We ran r2SCAN+rVV10 on a freestanding (001)-oriented monoclinic ZrO₂ (P21/c) thin film with a thickness of 6 cation layers (2×1 cell, bare, 1 Ce_Zr per 54 Å² cell, dopants in the outermost cation layer) (remark: not checked against measurements; the k-mesh can miss a band edge) and found that its dopant-side surface ionization potential is 7.58 eV, its ionisation energy of the far face is 8.11 eV, its electron affinity (EA) at the face closest to the dopants is 5.39 eV, its far-side electron affinity is 5.92 eV and its calculated bandgap energy (counting any surface states) is 2.2 eV.
When a vacuum-separated Hf₀.₅Zr₀.₅O₂ (011) slab containing 8 cation planes and constructed from the non-centrosymmetric orthorhombic structure (space group Pca2_1) ([001] polar axis, alternating Hf/Zr cation planes, OH⁻ adsorption on the positive face and H⁺ adsorption on the negative face, 3 of each per 75 Å² (1×2) cell) is calculated with r2SCAN+rVV10 (remark: the same calculation in HSE06 missed its lab check; it may have no barrier to the lower form; sensitive to the arrangement of H; only metastable; the k-mesh can miss a band edge), the bulk-referenced ionization potential of the positively polarized surface is 6.53 eV and the IE from the bulk valence band edge (P⁻ face) is 6.72 eV.
We ran one-shot HSE06 on r2SCAN+rVV10 orbitals and geometries on a vacuum-separated HfO₂ (001) slab containing 6 cation planes and constructed from the non-centrosymmetric orthorhombic structure (space group Pca2_1) (c as the polar axis, (1×2) cell, adsorbates: 2 OH⁻ (positive face) and 2 H⁺ (negative face), defects per 52 Å² cell: 2 Sm_Hf and 1 V_O, dopant site: outermost cation layer at the negative polar face) (remark: not checked against measurements; sensitive to the arrangement of H; the k-mesh can miss a band edge; 4f levels left out) and found that its ionization potential of the negatively polarized surface is 7.32 eV and its EA (negative polar face) is 1.81 eV.
We ran r2SCAN+rVV10 on a free-standing (0001) film of 7 cation layers cut from wurtzite (P63mc) ZnO (2×2 cell, with 2 × (OH⁻ added on the positive face and H⁺ added on the negative face), doped with 1 Mg for Zn per 36 Å² cell, dopants in the outermost cation layer at the polarization's negative face) (remark: not checked against measurements; sensitive to the arrangement of H; the k-mesh can miss a band edge) and found that its ionization potential E_vac − E_VBM at the positively polarized surface is 4.26 eV, its ionization potential of the negatively polarized surface is 4.58 eV, its depth of the conduction band minimum below the vacuum level of the positive polar face is 3.00 eV, its EA (negative polar face) is 3.32 eV and its calculated bandgap energy (counting any surface states) is 1.3 eV.
When a freestanding corundum-type Al₂O₃ (α phase, R3̄c) nanosheet with (0001) faces and a thickness of 7 cation layers (hkl for a, b, c = 4.8, 4.8, 13.0 Å, (2×2) lateral supercell, no adsorbates, 1 In_Al in each 78 Å² surface cell, dopants mid-film) is calculated with one-shot HSE06 on r2SCAN+rVV10 orbitals and geometries (remark: not checked against measurements; the k-mesh can miss a band edge), the IP (surface with the higher vacuum level) is 7.48 eV, the E_vac − E_VBM at the surface with the lower E_vac is 7.26 eV, the electron affinity of the surface with the higher vacuum level is 1.40 eV, the electron affinity χ at the face with the lower vacuum level is 1.18 eV and the calculated bandgap energy (counting any surface states) is 6.1 eV.
We ran one-shot HSE06 on r2SCAN+rVV10 orbitals and geometries on a vacuum-separated ZrO₂ (010) slab containing 6 cation planes and constructed from the non-centrosymmetric orthorhombic structure (space group Pca2_1) (polar c axis, coverage of 2 HF per 27 Å² on each face) (remark: this method missed its lab check; sensitive to the arrangement of H; the k-mesh can miss a band edge) and found that its ionisation energy from the bulk band edge (mean of both faces) is 8.66 eV.
We ran one-shot HSE06 on r2SCAN+rVV10 orbitals and geometries on an isolated (101̄0)-oriented La₂O₃ film with 8 cation layers, taken from the hexagonal P-3m1 structure (clean slab, indexed to a 3.9 × 3.9 × 6.1 Å bulk cell) (remark: this method missed its lab check; the k-mesh can miss a band edge) and found that its depth of the bulk valence band maximum below the higher of the two surface vacuum levels is 6.39 eV and its depth of the bulk valence band maximum below the lower of the two surface vacuum levels is 6.36 eV.
When a freestanding (1̄11)-oriented monoclinic ZrO₂ (P21/c) thin film with a thickness of 6 cation layers (1 Zr of the second cation layer replaced by Ba, with 1 O vacancy, per 44 Å² cell, no adsorbates) is calculated with one-shot HSE06 on r2SCAN+rVV10 orbitals and geometries (remark: not checked against measurements; the k-mesh can miss a band edge), the dopant-side surface ionization potential is 7.19 eV, the ionisation energy of the far face is 7.60 eV, the electron affinity (EA) at the face closest to the dopants is 2.36 eV, the far-side electron affinity is 2.77 eV and the calculated bandgap energy (counting any surface states) is 4.8 eV.